Calculated properties

[SCAN] Al3BN4 [Imm2, orthorhombic] (remark: doubtful): reciprocal of the direction-averaged inverse hole effective mass = 1.005 m₀
[r2SCAN meta-GGA] Cd3Be2Se4Te [R3m, rhombohedral]: reciprocal of the direction-averaged inverse hole effective mass = 0.366 m₀, shear modulus (VRH average) = 18.27 GPa, aggregate Young's modulus Y (VRH) = 49.20 GPa, C11 = 71.38 GPa, C12 = 38.54 GPa